When the (Ge_Si + Au_Si) complex in Si (μ_tot(q = 0) = 3 μB, μ_tot(q = -1) = 2 μB, q = -1 in a metastable atomic configuration) is calculated with HSE06 (remark: the spin is unsure; the pair isn't bound at some charges; such barriers missed their lab check, and real ones can be far lower), the Eb (Marcus), electron capture, q = 0 is 0.09 eV and the nonradiative hole capture barrier in the Marcus approximation, charge state -1 before capture is 0.59 eV.